We ran DFT-PBEsol on Al₂BGaN₄ in P3m1, trigonal and found that its m_h* (harmonic average over directions) is 0.664 mₑ, its shear modulus (VRH average) is 86.84 GPa, its Young's modulus E in the Hill approximation is 230.0 GPa, its C11 is 318.4 GPa and its C12 is 198.0 GPa.
When Al₂LuO₆Sc in P3̄m1, trigonal is calculated with WC, the m_h* (harmonic average over directions) is 1.118 mₑ.
When Sr2ZrTiO6 in P4/mbm is calculated with DFT-PBEsol (remark: doubtful), the m_h* (harmonic average over directions) is 1.033 mₑ.
We ran DFT-PBEsol on Al₃AsPSb in P3m1, trigonal and found that its m_h* (harmonic average over directions) is 0.234 mₑ.
When AlCu₂InO₄ in Imm2, orthorhombic (+1% (100) biaxial strain, out-of-plane dimension fixed) is calculated with DFT-PBE (remark: doubtful), the m_h* (harmonic average over directions) is 3.360 mₑ.
We ran vdW-DF-C09 on a freestanding sheet of SSeW and found that its m_h* (harmonic average over directions) is 0.465 mₑ.
When hafnium(IV) chloride (HfCl₄) in P2/c, monoclinic (+0.5% strain applied along the [001] axis) is calculated with PBE+D3(BJ) (remark: doubtful), the m_h* (harmonic average over directions) is 1.712 mₑ.
When AsLaO₆Ti in P312, trigonal is calculated with PBEsol+U (remark: doubtful), the m_h* (harmonic average over directions) is 3.443 mₑ.
When O₈Ti₃V in Cm, monoclinic is calculated with DFT-r2SCAN (remark: doubtful), the m_h* (harmonic average over directions) is 4.696 mₑ.
When tetragonal perovskite lead titanium oxide is calculated with DFT-PBEsol, the m_h* (harmonic average over directions) is 0.479 mₑ.
We ran DFT-PBE on HfO₆Sr₂Zr in Amm2, orthorhombic (at p = 6 GPa) (remark: doubtful) and found that its m_h* (harmonic average over directions) is 1.270 mₑ.
We ran PBE+D3(BJ) on CdTe₂Zn in P3m1, trigonal and found that its m_h* (harmonic average over directions) is 0.201 mₑ.
When Al₂AsGa₄P₅ in Cm, monoclinic (biaxial ε_∥ = +1%, (001) plane) is calculated with DFT-PBE, the m_h* (harmonic average over directions) is 0.287 mₑ.
We ran RPBE on InGaAl4Sb6 in P3m1 (remark: doubtful: the gap is so narrow that the bands may be inverted) and found that its m_h* (harmonic average over directions) is 0.113 mₑ.
When gallium orthovanadate (GaVO₄) in Cmmm, orthorhombic is calculated with DFT-PBE, the m_h* (harmonic average over directions) is 1.903 mₑ.
We ran SCAN on B2 caesium iodide (at p = 8 GPa) (remark: doubtful) and found that its m_h* (harmonic average over directions) is 0.615 mₑ.
We ran DFT-PBEsol on stannic oxide (SnO₂) in C2, monoclinic (biaxial ε_∥ = -2%, (001) plane) (remark: doubtful) and found that its m_h* (harmonic average over directions) is 6.293 mₑ.
We ran DFT-PBEsol on AgCl₂Na in P3̄m1, trigonal (-2.25% (0001) biaxial strain, out-of-plane dimension fixed) (remark: doubtful) and found that its m_h* (harmonic average over directions) is 1.285 mₑ.
When B1 potassium bromide (at p = 2 GPa) is calculated with DFT (LDA), the m_h* (harmonic average over directions) is 0.965 mₑ.
When O₄Sn₃Zn in P4mm, tetragonal is calculated with r2SCAN+D3(BJ), the m_h* (harmonic average over directions) is 0.856 mₑ.
When GeMg₂N₄Sn in Pc, monoclinic (biaxial ε_∥ = -1%, (001) plane) is calculated with DFT-PBEsol, the m_h* (harmonic average over directions) is 0.492 mₑ, the E_strain is 1.967 meV atom⁻¹ and the mean biaxial stress (tension positive) is -2.320 GPa.
When trinickel tellurate (Ni₃TeO₆) in R3, rhombohedral (biaxial ε_∥ = -1%, (0001) plane) is calculated with DFT-PBEsol (remark: doubtful: the gap is so narrow that the bands may be inverted), the m_h* (harmonic average over directions) is 2.514 mₑ.
We ran PBE+D3(BJ) on W2MoS4Se2 in P3m1 (+2% uniaxial strain along [0001]) and found that its m_h* (harmonic average over directions) is 0.815 mₑ, its E_strain is 1.008 meV atom⁻¹ and its σ (uniaxial, tension positive) is 0.991 GPa.
When YScGaN3 in P3m1 (+2% uniaxial strain along [11-20]) is calculated with DFT-PBEsol, the m_h* (harmonic average over directions) is 0.633 mₑ, the E_strain is 2.244 meV atom⁻¹ and the σ (uniaxial, tension positive) is 2.929 GPa.
When Sc3Ga2AlN6 in Cm (at 4 GPa) is calculated with DFT-r2SCAN, the m_h* (harmonic average over directions) is 0.615 mₑ.
We ran DFT-r2SCAN on AlAsBSb in R3m, rhombohedral and found that its m_h* (harmonic average over directions) is 0.207 mₑ.
When As₃Ga₃In₂P₂ in Imm2, orthorhombic (at p = 4 GPa) is calculated with DFT-r2SCAN, the m_h* (harmonic average over directions) is 0.167 mₑ.
When a sheet of SnBiSbTe4 (-1.5% biaxial strain in its plane) is calculated with PW91, the m_h* (harmonic average over directions) is 0.173 mₑ.
When potassium lead chloride (KPb₂Cl₅) in I4/mcm, tetragonal (at p = 3 GPa) is calculated with DFT-PBEsol, the m_h* (harmonic average over directions) is 1.478 mₑ.
We ran GFN1-xTB (tight binding) on 27R-SiC in R3m (-0.5% biaxial strain in the (0001) plane) and found that its m_h* (harmonic average over directions) is 0.926 mₑ. In experiments on unstrained SiC (alpha, wurtzite, P63mc), the hole mass is 1 m_e (300 K).
We ran PBE+D3(BJ) on Mo4Te3S5 in Cm and found that its m_h* (harmonic average over directions) is 1.116 mₑ.
When GeSi₅ in P3m1, trigonal (+2% strain applied along the [0001] axis) is calculated with GFN1-xTB (tight binding), the m_h* (harmonic average over directions) is 0.288 mₑ, the E_strain is 3.710 meV atom⁻¹ and the σ (uniaxial, tension positive) is 2.652 GPa.